Computed values

| crystal | system | theory | remark | result |
|---|---|---|---|---|
| α-cristobalite SiO2(101) with 4.9 single silanols per nm² | etch step (*O)3Zr(OH) + HF(g) + H2O(g) → (*O)3ZrF + H2O(g) + H2O(g) (HF replacing OH, with H2O as the proton's relay; Zr in place of the reacting Si atom), 1.63 nm² cell | HSE06-D3(BJ)//r2SCAN+rVV10 with a CCSD(T) cluster correction | not checked against measurements; a lower adsorbed state, with the proton already passed, may exist | E(slab with both reactants co-adsorbed) − E(slab) − ΣE(isolated molecules) -1.22 eV |
| fluorinated monoclinic ZrO2(-111), with 18.0 F per nm² | etch step *ZrF4 + *O + HF(g) + HF(g) → *ZrF4-F + *O-H + HF(g) (HF splitting its H-F bond over ZrF4 and O, with a second HF as the proton's relay), at a site with one Zr that starts bonded to O at 1.97, O at 1.99, O at 2.24, F at 2.02, F at 2.07, F at 2.16 and F at 2.36 Å, 1.33 nm² cell | RPBE//r2SCAN+rVV10 | not checked against measurements; the surface is metastable, as it has a lower form | E(slab with both reactants co-adsorbed) − E(slab) − ΣE(isolated molecules) -0.21 eV; reaction energy from separated reactants to separated products 1.28 eV; reaction energy ΔE_r (free reactants to adsorbed products, desorption excluded) 1.17 eV; desorption energy of the gas-phase product 0.12 eV |
| Ge(111) with a monolayer of H (one on each outermost Ge atom) | etch step (*Ge)2GeF2 + HF(g) + NH3(g) → (*Ge)GeF3 + *GeH + NH3(g) (HF breaking the Ge-Ge back bond, with NH3 as the proton's relay; once the site has reacted with 1 HF), in-plane cell area of 1.25 nm² | HSE06-D3(BJ)//r2SCAN+rVV10 with a ωB97M-V cluster correction | not checked against measurements | E(slab with both reactants co-adsorbed) − E(slab) − ΣE(isolated molecules) -0.97 eV; reaction energy from separated reactants to separated products -0.12 eV; reaction energy ΔE_r (free reactants to adsorbed products, desorption excluded) -0.43 eV; desorption energy of the gas-phase product 0.31 eV |
| 2×1-reconstructed Si0.5Ge0.5(100) surface, one H per dimer atom | etch step (*Ge)(*GeH)(*Si)SiH + H2O(g) + H2O(g) → (*Ge)(*GeH)(*Si)Si(OH) + H2(g) + H2O(g) (H2O replacing H, with a second H2O as the proton's relay), four-coordinate silicon site, initial bond distances 1.49 Å to hydrogen, 2.36 Å to silicon, 2.40 and 2.45 Å to germanium, 1.22 nm² cell | ωB97M-V//r2SCAN+rVV10 | not checked against measurements; one random arrangement of the alloy | initial-state coadsorption energy E_coads for both molecules (negative values indicate binding) -0.68 eV; reaction energy from the separated reactants to the separated products -0.55 eV; energy of the adsorbed products relative to the separated reactants, before desorption -1.08 eV; ΔE_des for both gaseous products 0.53 eV |
| Si(111) covered by 1 ML H (one per top Si atom) | etch step (*Si)Ge(OH)3 + HF(g) + H2O(g) → *SiH + GeF(OH)3(g) + H2O(g) (HF breaking the last Ge-Si back bond, with H2O as the proton's relay), cell area 1.15 nm² | ωB97M-V//r2SCAN+rVV10 | not checked against measurements | initial-state coadsorption energy E_coads for both molecules (negative values indicate binding) -1.06 eV; reaction energy from the separated reactants to the separated products -0.03 eV; energy of the adsorbed products relative to the separated reactants, before desorption -0.77 eV; ΔE_des for both gaseous products 0.74 eV |
| amorphous Al2O3 with an OH coverage of 7.2 nm⁻² | etch step *Al + *OH + HCl(g) + H2O(g) → *Al-Cl + H2O(g) + H2O(g) (HCl turning OH into H2O, with H2O as the proton's relay), cell area 1.11 nm² | r2SCAN+rVV10 | not checked against measurements; one patch of a glass that a learned potential made; the surface is metastable, as it has a lower form | initial-state coadsorption energy E_coads for both molecules (negative values indicate binding) -1.50 eV |
| β-Si3N4(0001) with 6.0 OH and 6.0 NH per nm² | etch step (*N)SiF3 + HF(g) + H2O(g) → *NH + H2O(g) + SiF4(g) (HF breaking the last Si-N back bond, with H2O as the proton's relay; once the site has reacted with 2 HF), 1.50 nm² cell | HSE06-D3(BJ)//r2SCAN+rVV10 with a ωB97M-V cluster correction | not checked against measurements; the surface is metastable, as it has a lower form | E(slab with both reactants co-adsorbed) − E(slab) − ΣE(isolated molecules) -1.12 eV; reaction energy from separated reactants to separated products -0.81 eV; reaction energy ΔE_r (free reactants to adsorbed products, desorption excluded) -1.66 eV; product desorption energy (total for both gas molecules) 0.85 eV |